Simulation summary

isolated neutral K–Sr diatomic system, lowest-energy electronic solution found, classical scattering integral over the repulsive part of the pair potential, energy as E_CM | scalar-relativistic ωB97M-V (remark: not checked against measurements) | momentum transfer cross-section σ_mt at a collision energy of 100 eV 4.57 Å² | momentum transfer cross-section σ_mt at a collision energy of 300 eV 2.59 Å² | momentum transfer cross-section σ_mt at a collision energy of 1000 eV 1.24 Å² | momentum transfer cross-section σ_mt at a collision energy of 3000 eV 0.592 Å²